{"formula": "GeH₂(OH)₂ + H₂O → GeH(OH)₃ + H₂ TS (protolysis, gas phase)", "case": "on the singlet potential energy surface", "xc": "ωB97X-D3(BJ)", "length of the forming H–H bond [angstrom]": 1.10, "Mayer BO (H-H, forming)": 0.43}